Calculated properties

Compound	Symmetry	Method	Volume [Å³/atom]
SnZrHf2S8	No. 6	rev-vdW-DF2	22.5
Sc3ZnMg5As6	No. 146	PBEsol	20.3
NiHf2P	No. 11	r²SCAN	16.1
Ni8Ru	No. 139	HSE12s	12.2
Ni2Mn3Cr	No. 38	PBEsol	10.4
Np3YH8	No. 221	PBEsol	11.5
GaZnAg	No. 156	HSE03	16.8
Ti11HfN16	No. 6	PBEsol	9.9